Calculated properties

HSE06 hybrid DFT gives InSbO4 (I41md) a calculated energy gap of 1.9 eV.
r2SCAN meta-GGA predicts that ZnSc2Al2O7 (11-20) (R3m) has an IP of 5.8 eV.
PET-MAD gives BaMg2Cu3 (110) (Cmmm) an ETS for NH3 dissociation (relaxed and evaluated with an ML potential) of 0.34 eV, a non-dissociative NH3 adsorption energy for structures optimised and evaluated with a machine-learning interatomic potential of -1.06 eV and an E_ads(dissociated NH3, adjacent fragments, MLIP//MLIP) of -0.62 eV.
r2SCAN+rVV10 predicts that MAX-phase Zr2GaC has a magnetic moment per atom of 0.0 Bohr magnetons per atom.
PBEsol gives GaN: the GaN(10−10) surface with 2 N and 4 H added, structure b2576f an E − E_initial of -7.32 eV.
r2SCAN meta-GGA predicts that Ba3MgS3Br2 (P63/mcm) has a density of 4.59 g/cm³, a formation energy with respect to competing phases of 76 meV per atom and an E_coh of 4.37 eV/atom.
r2SCAN+rVV10 predicts that Zr12P13Se11 (Pmm2) has a bulk modulus K of 116 GPa.
r2SCAN+rVV10 predicts that Cs2YbI4 (I4/mmm) has a density of 4.54 g/cm³, a formation energy with respect to competing phases of 22 meV per atom and an E_coh of 3.14 eV/atom.
r2SCAN+rVV10 gives BaZnBr4 (Pbcn) a volume per atom of 33 Å³ per atom.
r2SCAN meta-GGA gives MgGaAlO4 (Imma) a volume per atom of 10 Å³ per atom.
r2SCAN meta-GGA gives Cu: the Cu(111) surface with 1 Cl, 2 Cu and 1 S added, structure b65cc6 an E − E_initial of -0.70 eV.
r2SCAN+rVV10 predicts that Bi2O2Te (001) (I4/mmm) (remark: may be polar) has a surface energy γ of 1.2 J/m2.